Task: estimate the DFT-r2SCAN result for mercuric telluride in F-43m.
Answer: lattice constant a 6.578 Å
As measured, it has a = 6.45 Å (cF8).